amorphous Si3N4 with 4.3 NH2 and 4.3 NH per nm², reaction RuO4 → RuO4* (in which the surface's Si-N bond parts) at a full inhibitor layer of butyltrihydroxysilane (bound by Si(nBu)(OH)3 + NH2* → SiC4H11O3* + NH3; 3.4 per nm²), 1.16 nm² cell, gas at 10 Pa
functional: transition-state theory on rev-vdW-DF2//r²SCAN+rVV10
remark: not checked against measurements; a structure isn't fully relaxed; from a constrained structure, not a true saddle; its edge-sharing tetrahedra may be unusually reactive; its electronic state is in doubt; one patch of a glass that a learned potential made; the final products' energy is unknown; the slab has a lower form; with estimated vibrations
log10 of the net turnover frequency in s⁻¹ at 150 °C, neglecting competing reactions: -36.2
log10 of the net turnover frequency in s⁻¹ at 250 °C, neglecting competing reactions: -29.0
log10 of the net turnover frequency in s⁻¹ at 350 °C, neglecting competing reactions: -24.1

dissociation of [Pd(NO3)(H2O)3]⁺ into [Pd(NO3)(OH)(H2O)2] and H⁺ in aqueous solution, ligand, in any protonation state: nitrate
functional: ωB97M-V/C-PCM//B3LYP-D4 with no outer waters and a literature proton hydration energy
remark: the same calculation in ωB97M-V/SMD missed its lab check
pKa (25 °C): -3.2

bare Al(111) surface, C atom (in C2H6In; bonded to 3 H and In; one of 2 alike) of reacted InMe3 (split into C2H6In (on Al) and CH3 (on Al)), coverage 0.91 × 10¹⁴ cm⁻²
functional: r²SCAN ΔSCF on r²SCAN+rVV10 geometries
remark: its lab check passed, but had no case like this; other products may be lower
EB(C 1s) (EF = 0, calibrated to one experimental line): 283.33 eV

amorphous Al2O3 with 7.2 OH per nm², MoO2Cl2 adsorbed on a full inhibitor layer of butyl(dimethylamino)dimethylsilane (bound by SiMe2(nBu)(NMe2) + H* → SiC6H15* + C2H7N; 2.7 per nm²), 1.11 nm² cell
functional: transition-state theory on ωB97M-V//r²SCAN+rVV10
remark: not checked against measurements; one patch of a glass that a learned potential made; the slab has a lower form; with estimated vibrations
log10 of the molecular desorption rate constant in s⁻¹ at 250 °C: 13.0

transition state of the gas-phase reaction Ru(C2H5)Cp(CO)2 + cyclo[OSiH2OSiH2] → Ru(OSiH2OSiH2CH2CH3)Cp(CO)2, singlet path; second reactant: a molecular model of a siloxane ring of two Si; surface modeled: silica
functional: ωB97X-D3(BJ)
imaginary frequency ν‡ (absolute value): 183 1/cm
net charge of the first reactant fragment from Hirshfeld population analysis: 0.52 e

isolated system of one neutral vanadium atom and one neutral nickel atom, lowest-energy state found, ratio of the interatomic potential to the unscreened nuclear repulsion
functional: scalar-relativistic r²SCAN
remark: not checked against measurements; r2SCAN's free V atom has a configuration that isn't the lowest in CCSD(T)
screening function φ(0.8 Å): 0.0152
screening function φ(0.9 Å): 0.0101
screening function φ(1 Å): 0.00655
screening function φ(1.1 Å): 0.00413
screening function φ(1.2 Å): 0.00251
screening function φ(1.3 Å): 0.00145

a-In–Ga–Zn–O with cation ratio In:Ga:Zn = 3:1:1, O atom (neighbours In at 2.09 Å (which has 5 O), In at 2.17 Å (5 O), In at 2.19 Å (5 O); 2.44 Å from the defect) at an O vacancy (charge +2; the missing O was bonded to 4 In; nearest metals In at 2.3 Å, In at 2.4 Å, In at 2.5 Å, In at 2.6 Å and In at 3.6 Å), convolved with a 1 eV broadening function, energies calibrated on the observed peak of ZnO
functional: LAK with a full core hole on r²SCAN geometries
remark: not checked against measurements; a learned potential made the glass
peak absorption cross section at the oxygen K edge (1st peak out of 3): 0.90 Mb
σ_abs at O K-edge peak 2 of 3: 0.93 Mb
O K-edge absorption cross section at the 3rd of 3 peaks: 0.38 Mb

silicon-alloyed rutile TiO2 containing 1 Si in place of Ti per 8 formula units, (110) film coherently strained to RuO2, space group P1, ideal rutile axes with a ≤ b
functional: r²SCAN+rVV10
remark: not checked against measurements; for one orientation of the dopants
unit cell parameter a: 4.457 Å
b lattice parameter: 4.459 Å
cell parameter along the c axis: 3.106 Å
unit-cell volume per formula unit (V/Z): 30.86 Å³
largest cell-angle deviation Δθ_max from 90°: 0.2 °

amorphous InGaZnO4 (cooled at 3 K/ps), metal atom (of those within 4 Å) whose 1s level changes most at interstitial H (charge +1)
functional: LAK on r²SCAN geometries
remark: such values missed their lab check; a learned potential made the glass; most sites include a lasting rearrangement of the glass
average absolute value of e²qQ/h (C_Q) for ⁶⁷Zn at 6 such sites occupied by zinc: 26.4 MHz
⁶⁷Zn C_Q magnitude (min of 6 Zn sites): 17.1 MHz
highest absolute value of C_Q(⁶⁷Zn) across 6 Zn-occupied sites: 44.5 MHz
1σ scatter of absolute ⁶⁷Zn C_Q values over 6 sites occupied by Zn: 9.8 MHz

amorphous In-Zn mixed oxide with a molar In-to-Zn ratio of 2:1, In atom (neighbours O at 2.12, 2.14, 2.16 and 2.20 Å; nearest metal Zn at 2.88 Å; 2.07 Å from the defect) with the most spin in its sphere at an O vacancy (charge +1; the missing O was bonded to 1 In and 2 Zn; nearest metals Zn at 1.8 Å, In at 2.1 Å, Zn at 2.5 Å, In at 3.5 Å and In at 3.5 Å)
functional: HSE06 on r²SCAN geometries
remark: not checked against measurements; a learned potential made the glass; this method's Ga and In couplings were 30 to 70% too small in two measured radicals; the isotropic part lacks core polarization; this form is never the stable one in HSE06
isotropic part of the ¹¹⁵In hyperfine tensor: 2556 MHz
principal ¹¹⁵In hyperfine coupling constant of least magnitude: 2456 MHz
intermediate-magnitude principal value of the ¹¹⁵In hyperfine tensor: 2461 MHz
A_max(¹¹⁵In) (hyperfine principal value of largest magnitude): 2751 MHz

cubic intermetallic LaPt4In [F-43m], geometry optimized at the r²SCAN level
functional: r²SCAN with spin–orbit coupling + Boltzmann transport with a constant mean free path
remark: the same calculation in r2SCAN missed its lab check; the mean Hall coefficient's sign depends on the scattering that is assumed
nH(295 K) from the magnitude of the mean Hall coefficient: 4.81 ×10²² cm⁻³
295 K Hall mobility per nm of MFP: 0.538 cm² V⁻¹ s⁻¹

rupture of the silicon–carbon bond of the low-k organosilicate model compound Si(OSiH3)(OH)2-CH3 by HF in an aqueous medium, explicit solvation by 3 further H2O, 1 mol dm⁻³ etchant, by an associative mechanism
functional: ωB97M-V/SMD//B3LYP-D4
remark: this method missed its lab check
overall free-energy barrier ΔG‡ (25 °C, largest climb from the reactants or any earlier minimum): 162.5 kJ/mol
log₁₀(k_TST/s⁻¹) per bond (25 °C, [etchant] = 1 M): -15.7
log10 of the dilute-limit bimolecular TST rate constant per bond in M⁻¹ s⁻¹ at 25 °C: -15.7

3C-silicon carbide, boron–boron defect pair (B_C–B_Si), lowest-energy configuration for each charge state
functional: DD-r²SCAN
remark: not checked against measurements
lowest principal elastic dipole moment at charge +1 and EF = Ev (positive sign: defect expands the lattice): -5.0 eV
middle principal elastic dipole moment at charge +1, Fermi level at VBM (sign convention: positive expands the crystal): 0.7 eV
largest elastic dipole eigenvalue at charge +1, Fermi energy at the valence-band maximum (positive if the lattice expands): 2.6 eV

gas-phase dissociation MoCpCl(CO)2 → MoCpCl(CO) + CO
functional: PBE0-D3(BJ)//ωB97X-D3(BJ)
remark: not checked against measurements; a ground state's spin is unsure
0 K bond dissociation energy: 1.63 eV

a stack of monoclinic HfO2(001) on amorphous SiO2, interface 2
functional: r²SCAN
remark: one small model of the interface; the same calculation in HSE06 missed its lab check
valence band offset (VBM of monoclinic HfO2 less that of amorphous SiO2): 0.50 eV
conduction band offset (CBM of amorphous SiO2 less that of monoclinic HfO2): 1.28 eV

pristine TiN(100), reaction [C5H4N]* + Ru(PhEt)(Et-chd) → [C5H4N]Ru(PhEt)* + Et-chd (Ru(PhEt)(Et-chd) = (1-ethyl-1,4-cyclohexadiene)(ethylbenzene)ruthenium) at a full inhibitor layer of pyridine (bound by pyridine → C5H4N* + ½ H2; 4.5 per nm²), less one molecule per cell,, cell footprint 1.78 nm², gas pressure set to 10 Pa
functional: transition-state theory on r²SCAN+rVV10
remark: not checked against measurements; from a constrained structure, not a true saddle; its electronic state is in doubt; with estimated vibrations
log10 of the attempt frequency for reaction from the adsorbed state in s⁻¹ at 250 °C: 13.9
log10 of the first-order rate constant for reaction of the adsorbed species, in s⁻¹, at 250 °C: -36.6

regular Zn-O bonding site near the all-amorphous interface of Al2O3 on InGaZn4O7, 0.2 Å into the amorphous Al2O3 from interface 1, total charge 0, reaction: Zn-O + H2O → Zn-OH + H-O
functional: r²SCAN
remark: one path at one site in one model; only H's modes are counted; not checked against measurements
ZPE correction to Ea,fwd with ordinary hydrogen (protium): -0.022 eV
forward-barrier shift from zero-point motion with deuterium: -0.016 eV
zero-point energy correction to the reverse barrier for hydrogen: -0.038 eV
zero-point contribution to the barrier of the back reaction with deuterium: -0.027 eV
zero-point energy contribution to ΔE of reaction, with hydrogen: 0.016 eV
change in reaction energy due to zero-point energy, deuterated: 0.011 eV

Sr in place of Hf paired with a vacancy of O at the 180° domain wall on (010) in polar orthorhombic (Pca21) Hf0.5Zr0.5O2, with the tetragonal pattern kept and the polar layers in register, cations ordered in planes that alternate along c, charge 0, defect at (0, 0, 0) and (0.25, -0.25, 0.25) of the non-polar parent's cell, 3-fold O site, one defect per 53 Å² of wall, wall moving with oxygen staying in its cation tetrahedron
functional: HSE06 on r²SCAN+rVV10 geometries
remark: not checked against measurements
Eb of the pristine domain wall (same wall area): 0.145 eV

isolated system of one neutral beryllium atom and one neutral osmium atom, lowest-energy state found, μ > 0 for Os(δ+) polarity
functional: scalar-relativistic r²SCAN
net electric dipole at a pair distance of 1.6 Å: 0.75 D
net electric dipole at a pair distance of 1.8 Å: 1.30 D

gaseous MoHF4, name: tetrafluorohydridomolybdenum
functional: B2GP-PLYP-D3(BJ)//ωB97X-D3(BJ)
remark: not checked against measurements
IE_v: 10.12 eV
vertical electron affinity: 2.07 eV
EA_adiab: 3.14 eV
first VDE of the corresponding monoanion: 3.72 eV

reaction H2O + Si(OH)3(OHfF3) → Si(OH)4 + HfF3(OH) in aqueous solution, 1 molar in pure water, molecules treated as undissociated, explicit solvent omitted
functional: ωB97M-V/C-PCM//B3LYP-D4
remark: checked against only a few measurements
Gibbs free energy of reaction at 25 °C: 3.8 kJ/mol

monoclinic hafnium oxide [P21/c], oxygen divacancy (V_O–V_O), charge +1, spin 1/2, on the O site with 4 Hf at a mean 2.20 Å and the O site with 3 Hf at a mean 2.08 Å, about C1 symmetry, nucleus: Hf with 7 O at 2.04 to 2.25 Å, 3.39 Å from the atom with the most spin
functional: DD-PBE0 on HSE06 geometries
integrated spin magnetization in the atom's Voronoi volume: 0.005 electrons

a-In–Ga–Zn–O with cation ratio In:Ga:Zn = 2:1:3, O atom (bonded to 1 In and 2 Zn; to 1 In and 3 Zn without the defect; 3.83 Å from the defect) at interstitial H (charge +1; as a hydroxyl; nearest metals In at 2.3 Å, Zn at 2.5 Å, In at 2.6 Å, Zn at 3.0 Å and In at 3.1 Å)
functional: r²SCAN
remark: such values missed their lab check; a learned potential made the glass
¹⁷O quadrupolar coupling constant C_Q: 4.08 MHz
electric field gradient asymmetry parameter: 0.21

gas-phase dissociation nBuOH⁺ (rearranged) → CH3CH2CH2CH2O + H⁺, parent molecule: 1-butanol
functional: ωB97M-V//ωB97X-D3(BJ)
remark: not checked against measurements
energy of dissociation at 0 K: 8.37 eV